Simulation summary

eta-Ti3N2, pressurized to 5 GPa by mBEEF => mean atomic volume 10.8 A^3/atom